Calculated properties

At the DFT-r2SCAN level, Pr3Cu3Sb4 in I-43d (remark: 4f moments left out) shows a magnetic moment of 0.00 μB/atom.

At the DFT-r2SCAN level, Sc4Hf3Zr2C6N2HF in No. 166 shows a magnetic moment of 0.00 μB/atom.

According to RPBE, the (112) surface of Fe3Co4Ge in P4/mmm (slab: large) has an Ead of H using RPBE of -0.55 eV, an Ead of N using RPBE of -0.37 eV and a hydrogen adsorption energy minus nitrogen adsorption energy calculated with the RPBE functional of -0.18 eV.

According to r2SCAN+rVV10, Cd6GeTe8 in No. 216 has a V/N of 33.8 Å3/atom.

According to DFT-PBEsol, antiperovskite La3AlC (compare: mixture) has a GGA-PBEsol bandgap Eg of 0.00 eV.

At the DFT-r2SCAN level, the (0001) surface plane of KV3S6 in No. 189 shows an ionisation energy of 2.05 eV.

At the DFT-r2SCAN level, Cs3PbLa4Ta5O21 in No. 1 shows a ρ of 6.49 g/cm3, a formation energy ΔEcp relative to the most competing phases of 66 meV atom⁻¹ and an atomisation energy per atom of 6.60 eV per atom.

According to r2SCAN+rVV10, the (11-20) surface plane of Cd5Te4S in No. 160 has an ionisation energy of 5.61 eV.

At the r2SCAN+rVV10 level, the (010) surface of AlPoAt in Pnma shows a specific surface energy of 0.13 J/m².

At the r2SCAN+rVV10 level, Mg19GeSe6S14 in No. 87 shows a formation energy from the elements of -1.54 eV per atom.

At the r2SCAN+D4 level, Li4Ge(C6H4O2N)(C6H4O3N)3·4H2O in No. 1 shows a formation energy from the elements of -0.52 eV per atom.

At the evGW0 level, BaPbSeBrF in No. 129 shows a theoretical electronic band gap of 2.01 eV.

At the DFT-r2SCAN level, K2Mg2Te3 in Cmme shows a ρ of 3.21 g/cm3, a formation energy ΔEcp relative to the most competing phases of 82 meV atom⁻¹ and an atomisation energy per atom of 2.82 eV per atom.

At the r2SCAN+rVV10 level, the (011) surface plane of Gd2W4O15 in No. 14 (remark: about 1.2 eV more on a face of like energy) shows an electron affinity (semilocal DFT) of 3.72 eV and a depth of the valence band maximum below the vacuum level in semilocal DFT of 8.12 eV.

According to DFT-r2SCAN, the (11-23) surface plane of AcB2C in No. 166 has a specific surface energy of 1.05 J/m².

At the DFT-r2SCAN level, Ta2CuGeSi2As in No. 129 shows a ρ of 9.80 g/cm3, an atomisation energy per atom of 5.51 eV per atom and a DOS(EF) of 0.23 per eV per atom.

According to r2SCAN+U, Fe2GaV3O12 in No. 2 has a theoretical electronic band gap of 2.59 eV.

At the DFT-r2SCAN level, the (131) surface plane of HfTi2N3 in No. 12 shows a specific surface energy of 1.53 J/m².

In experiments on TeO2 (P41212), the formation enthalpy is -322.6 kJ/mol (298 K). At the r2SCAN+rVV10 level, TeO2 in No. 14 shows a formation energy from the elements of -1.09 eV per atom.

At the DFT-r2SCAN level, Zn2SiS4 in No. 82 shows a V/N of 21.2 Å3/atom.

According to r2SCAN+rVV10, Cu2CdGeO4 in No. 121 has a ρ of 6.23 g/cm3, a formation energy ΔEcp relative to the most competing phases of 175 meV atom⁻¹, an atomisation energy per atom of 4.22 eV per atom and a DOS(EF) of 0.33 per eV per atom.

According to r2SCANh, AuIn15Mo8O48 in No. 8 has a V/N of 12.2 Å3/atom.

According to learned potential, on a structure that it relaxed and DFT didn't, the (10-14) surface plane of HfTaC2 in No. 166 (slab: large) has a MLIP adsorption energy of H (MLIP-relaxed structure, no DFT relaxation) of 0.08 eV.

According to DFT-r2SCAN, the (110) surface plane of Rh3Cu in No. 139 has a work function Φ of 4.70 eV.

According to r2SCANh, YV3O6 in No. 12 has a V/N of 11.9 Å3/atom.

At the r2SCAN+U level, ilmenite-type MnSnO3 in R-3 shows a ρ of 6.08 g/cm3 and a formation energy ΔEcp relative to the most competing phases of 1 meV atom⁻¹.

According to DFT-r2SCAN, the (132) surface of Mn3Os2Si in Immm has a specific surface energy of 2.18 J/m².

At the r2SCAN+rVV10 level, rock-salt ScBi in Fm-3m shows a ρ of 7.88 g/cm3, a formation energy ΔEcp relative to the most competing phases of 6 meV atom⁻¹, an atomisation energy per atom of 4.24 eV per atom and a DOS(EF) of 0.16 per eV per atom.

At the r2SCAN+rVV10, with faces that a learned potential relaxed and DFT didn't level, CdIn2SnP4 in I-42m shows a formation energy of a 5 nm nanoparticle from MLIP-relaxed slabs (no DFT relaxation) of -0.076 eV per atom.

According to r2SCAN+rVV10, Hg2SnGeAs4 in No. 82 has a bulk modulus B of 61 GPa.

At the DFT-r2SCAN level, Bi16HgZr15O56 in No. 1 (NSP calculation) shows a ρ of 7.37 g/cm3 and an atomisation energy per atom of 5.66 eV per atom.

At the DFT-PBEsol level, Zr21Si6C6N22 in P-3m1 shows a bulk modulus B of 255 GPa.